compound; symmetry; system; functional; closest Cl-Mo contact [Å]; displacement of Cl from the ideal lattice site [Å]
Mo; Im-3m; Ru-Cl pair (Ru on Mo's site and Cl on Mo's site), 108-site supercell, 3.25 Å apart, on lattice sites 3.15 Å apart, sharing 2 host neighbours; r²SCAN; 2.50; 0.34